Simulation summary

r2SCAN predicts that a-Fe0.77Cr0.05P0.18 (remark: a learned potential made the glass) has a density of 7.093 g/cm³, a mean coordination of 12.3, a mean bond length of 2.574 Å and a formation energy of -0.0674 eV/atom.